| Crystal | Space group | Case | Method | Adsorption energy of whole CH4 in r2SCAN [eV] |
|---|---|---|---|---|
| (112)-oriented CaBe2Ge2-type NdNi2As2 surface | - | - | r2SCAN meta-GGA | -0.27 |
| LuIrGe2 | Immm | (001) surface | r2SCAN meta-GGA | -0.31 |